DFT results

Task: estimate the band alignment (HSE06, as a correction to r²SCAN+rVV10) result for the (1 1 2) facet of LiTl₂InCl₆ [I4/m] (against: GaAs).
Answer: conduction-band discontinuity ΔEC with respect to GaAs (HSE06 hybrid functional) 0.00 eV, valence-band discontinuity ΔEv seen by holes from GaAs (HSE06 hybrid functional) 2.75 eV and barrier height min(Φe, Φh) from GaAs at the HSE06 level 0.00 eV

Task: estimate the band alignment (HSE06, as a correction to r²SCAN+rVV10) result for the (011) surface of Tl2SnCl4F2 [C2/m] (against: GaAs).
Answer: conduction-band discontinuity ΔEC with respect to GaAs (HSE06 hybrid functional) 0.32 eV, valence-band discontinuity ΔEv seen by holes from GaAs (HSE06 hybrid functional) 2.21 eV and barrier height min(Φe, Φh) from GaAs at the HSE06 level 0.32 eV